{"formula": "adsorbed Ti(N(CH₃)₂)2(NH₃)Cl₂ → adsorbed Ti(N(CH₃)₂)2(NH₂)Cl₂ + adsorbed H on a mixed-terminated (N/Ti) TiN(100) slab", "xc": "rev-vdW-DF2", "N-H bond length in the transition state (breaking bond) [Å]": 1.38, "abs(ν_imag) at the TS, rigid slab [cm⁻¹]": 1435, "net adsorbate charge at the transition state from Bader analysis [e]": -0.72, "ZPVE correction to the forward barrier height [eV]": -0.13}
{"formula": "elementary step CH₂C(CH₂)NH* + * → CH₂C(CH₂)N* + H* on NiAl(100) with Al termination", "xc": "rev-vdW-DF2", "N-H bond length in the transition state (breaking bond) [Å]": 1.45, "abs(ν_imag) at the TS, rigid slab [cm⁻¹]": 1600, "net adsorbate charge at the transition state from Bader analysis [e]": -2.26, "ZPVE correction to the forward barrier height [eV]": -0.21}
{"formula": "the reaction NH3* → NH2* + H* on Ru(0001) precovered with 6.9 CH3 per nm²", "case": "1.02 nm² cell", "xc": "rev-vdW-DF2", "N-H bond length in the transition state (breaking bond) [Å]": 1.56, "abs(ν_imag) at the TS, rigid slab [cm⁻¹]": 1134, "net adsorbate charge at the transition state from Bader analysis [e]": -0.31, "ZPVE correction to the forward barrier height [eV]": -0.27}
{"formula": "NH₃* + O* -> NH₂* + OH* on Hf/N-terminated HfN (100)", "xc": "rev-vdW-DF2", "N-H bond length in the transition state (breaking bond) [Å]": 1.31, "d(H–O) at the transition state for the incipient bond [Å]": 1.24, "abs(ν_imag) at the TS, rigid slab [cm⁻¹]": 948, "net adsorbate charge at the transition state from Bader analysis [e]": -1.21}
{"formula": "reaction HiPr-amd* → iPr-amd* + H* on Al/Cu-terminated θ-CuAl2(101)", "case": "HiPr-amd: N,N'-diisopropylacetamidine, iPr-amd: N,N'-diisopropylacetamidinate", "xc": "rev-vdW-DF2", "N-H bond length in the transition state (breaking bond) [Å]": 1.42, "abs(ν_imag) at the TS, rigid slab [cm⁻¹]": 917, "net adsorbate charge at the transition state from Bader analysis [e]": -0.74, "ZPVE correction to the forward barrier height [eV]": -0.23}
{"formula": "bond-breaking step that turns adsorbed CH₃CH(CH₃)NH into adsorbed CH₃CH(CH₃)N plus hydrogen adatom on Co/Si-terminated CoSi₂(110)", "xc": "rev-vdW-DF2", "N-H bond length in the transition state (breaking bond) [Å]": 1.45, "abs(ν_imag) at the TS, rigid slab [cm⁻¹]": 1406, "net adsorbate charge at the transition state from Bader analysis [e]": -1.16, "ZPVE correction to the forward barrier height [eV]": -0.20}
{"formula": "reaction NH₃* + I* → NH₂* + HI* on Al/Cu-terminated η2-CuAl(001) (axes b < c < a)", "xc": "rev-vdW-DF2", "N-H bond length in the transition state (breaking bond) [Å]": 2.74, "d(H–I) at the transition state for the incipient bond [Å]": 1.66, "abs(ν_imag) at the TS, rigid slab [cm⁻¹]": 365, "net adsorbate charge at the transition state from Bader analysis [e]": -0.85, "ZPVE correction to the forward barrier height [eV]": -0.23}